DFT results

At the r2SCAN+rVV10 level, the reaction P-O + NH3 → P-NH2 + H-O of one molecule with one P-O bond in B/P co-doped amorphous silica (3 B and 2 P per 14 Si, Si₂₈B₆P₄O₇₅ supercell) (at one 1.58 Å bond picked as typical, with the attacked P bonded to 4 O, and the leaving O to 1 B and 1 P at an angle of 140° to the bond, with the molecule beside it, before it reacts) (remark: the glass is a bond-switching model; other bonds change too) shows an atoms-in-molecules (AIM) charge on the P undergoing attack of 3.76 e, a leaving O Bader charge of -1.57 e, a QTAIM charge of the molecule's N atom of -1.41 e and a partial charge (Bader) on the transferred H of 0.42 e. At the r2SCAN+rVV10 level, the reaction P-O + H2O → P-OH + H-O of one molecule with one P-O bond in amorphous phosphosilicate with a 1:8 phosphorus-to-silicon atom ratio (represented by Si₃₂P₄O₇₄) (at one 1.54 Å bond picked as typical, with the attacked P bonded to 4 O, and the leaving O to 1 P and 1 Si at an angle of 157° to the bond, at the transition state) (remark: the glass is a bond-switching model; the highest of 2 saddles; the H passes by way of another atom; a higher saddle may lie on the way) shows an atoms-in-molecules (AIM) charge on the P undergoing attack of 3.74 e, a leaving O Bader charge of -1.48 e, a QTAIM charge of the molecule's O atom of -1.40 e and a partial charge (Bader) on the transferred H of 0.64 e.